First-principles data

crystal & space group & case & method & result \\
\hline
trigonal Sr2H3I & P-3m1, no. 164 & -2% uniaxial strain along [1-100] & DFT (PBE) & lowest optical phonon at the zone centre (negative if imaginary) 65.87 cm⁻¹; mean electronic relative permittivity 4.561; long-wavelength refractive index (mean over directions) 2.136 \\
La5Pb3Br & P63/mcm & - & r2SCAN meta-GGA & lowest optical phonon at the zone centre (negative if imaginary) 38.29 cm⁻¹ \\